DFT results

transition-state theory on HSE06-D3(BJ)//r2SCAN+rVV10 gives the reaction O-H* + Si3H8 → O-SiH2(SiH3)* + SiH4 on amorphous SiO<sub>2</sub> with 4.1 OH per 100 Å² of surface (surface cell area 1.45 nm², p = 10 Pa) (remark: r2SCAN+rVV10 missed its lab check on sticking probabilities; one patch of a glass that a learned potential made; the slab has a lower form; with estimated vibrations) a log10[k(250 °C)/s⁻¹] for the adsorbed precursor state reacting of -5.9.
transition-state theory on optB88-vdW//r2SCAN+rVV10 gives the reaction Hf(NMe2)4 → Hf(NMe2)3* + NMe2* (Hf(NMe2)4 = tetrakis(dimethylamido)hafnium) at a full inhibitor layer of 1,3-dimethylimidazol-2-ylidene (bound by IMe → C5H7N2* + ½ H2; 3.8 per nm²) on clean ruthenium (0001) surface (surface cell area 1.57 nm², p = 10 Pa) (remark: not checked against measurements; from a constrained structure, not a true saddle; with estimated vibrations) a log10[k(250 °C)/s⁻¹] for the adsorbed precursor state reacting of -61.4.